DFT results

D022 NbNi3, geometry optimized at the r²SCAN level by r2SCAN + SOC + Boltzmann transport with a constant relaxation time (remark: the same calculation in r2SCAN missed its lab check on Hall coefficients for a constant mean free path) -> ordinary weak-field Hall coefficient at 295 K (negative if electron-like) (field along a) 0.908 ×10⁻¹⁰ m³/C, ordinary weak-field Hall coefficient at 295 K (negative if electron-like) (field along c) 3.48 ×10⁻¹⁰ m³/C, ordinary weak-field Hall coefficient at 295 K (negative if electron-like) (averaged over directions) 1.77 ×10⁻¹⁰ m³/C
CaGaSn (P63/mmc), r2SCAN structure by HSE06 + Boltzmann transport with a constant mean free path (remark: the same calculation in r2SCAN missed its lab check; a component's sign depends on the scattering that is assumed) -> ordinary weak-field Hall coefficient at 295 K (negative if electron-like) (field along a) -41.5 ×10⁻¹⁰ m³/C, ordinary weak-field Hall coefficient at 295 K (negative if electron-like) (field along c) -35.5 ×10⁻¹⁰ m³/C, ordinary weak-field Hall coefficient at 295 K (negative if electron-like) (averaged over directions) -39.5 ×10⁻¹⁰ m³/C
MgPtSr (Pnma, No. 62), r2SCAN-optimized geometry with lattice parameters b < a < c by PBEsol + Boltzmann transport with a constant relaxation time (remark: the same calculation in r2SCAN missed its lab check on Hall coefficients for a constant mean free path; the mean Hall coefficient's sign depends on the scattering that is assumed) -> ordinary weak-field Hall coefficient at 295 K (negative if electron-like) (field along a) -1.09 ×10⁻¹⁰ m³/C, ordinary weak-field Hall coefficient at 295 K (negative if electron-like) (field along b) 4.93 ×10⁻¹⁰ m³/C, ordinary weak-field Hall coefficient at 295 K (negative if electron-like) (field along c) -0.718 ×10⁻¹⁰ m³/C, ordinary weak-field Hall coefficient at 295 K (negative if electron-like) (averaged over directions) 1.04 ×10⁻¹⁰ m³/C
C2MoY (Pnma, No. 62), r2SCAN-optimized geometry with lattice parameters b < a < c by HSE06 + Boltzmann transport with a constant relaxation time (remark: the same calculation in r2SCAN missed its lab check on Hall coefficients for a constant mean free path; the mean Hall coefficient's sign depends on the scattering that is assumed) -> ordinary weak-field Hall coefficient at 295 K (negative if electron-like) (field along a) 4.86 ×10⁻¹⁰ m³/C, ordinary weak-field Hall coefficient at 295 K (negative if electron-like) (field along b) -2.63 ×10⁻¹⁰ m³/C, ordinary weak-field Hall coefficient at 295 K (negative if electron-like) (field along c) 6.98 ×10⁻¹⁰ m³/C, ordinary weak-field Hall coefficient at 295 K (negative if electron-like) (averaged over directions) 3.07 ×10⁻¹⁰ m³/C